Simulation summary

titanium disulfide [P3̄m1], 2D sheet, 5L; rev-vdW-DF2; work function 6.03 eV
ordered LiTa₀.₅Nb₀.₅S₃ [R3]; MACE-MPA-0 (machine-learned potential); volume 19.6 Å³/atom
Fe₂CoNi(100) surface [Imm2], film thickness 3.7 Å; r2SCAN (remark: doubtful: it includes the strain energy of another functional's geometry); surface energy 2.21 J/m2
CuAl₇ [R3̄m], neutral aluminum monovacancy (V_{Al}) (site 3 of 4), 32 atoms/cell; PBE; density of states within about 0.4 eV of the Fermi level 0.394 states/eV per atom
TiCrSb₂(101̄0) surface [P3̄m1], film thickness 10.5 Å; PW91; magnetic moment 0.68 μB/atom
ordered Al₀.₇₅Ga₀.₂₅As₀.₇₅Sb₀.₂₅ [Pm]; LDA (remark: doubtful: it includes the strain energy of another functional's geometry); formation energy -0.36 eV/atom
W3S4Se2 [Cm], sheet, 1 layer; HSE06 (remark: doubtful); ionization potential 6.10 eV
Na2Mn3O7 [P-1], H substituting for O (site 5 of 7), 1 in 14; PBE+rVV10L (remark: doubtful: it includes the strain energy of another functional's geometry); substitution energy 3.52 eV